According to r2SCAN with half a core hole, an O atom (of a hydroxyl; neighbours Zn at 2.00 Å (which has 4 O), In at 2.21 Å (5 O), In at 2.27 Å (6 O); H at 0.971 Å; 0.97 Å from the defect) at interstitial H (charge +1; as a hydroxyl; nearest metals Zn at 2.2 Å, Ga at 2.5 Å, In at 2.6 Å, In at 2.9 Å and In at 2.9 Å) in amorphous multicomponent oxide with In, Ga and Zn cations in a mole ratio of 3:1:2 (remark: such values missed their lab check; a learned potential made the glass) has a shift in the O K-edge absorption threshold with respect to the same atom without the defect of 2.40 eV and an O K-edge XAS spectral centroid relative to that of the same atom in the absence of the defect of 1.75 eV.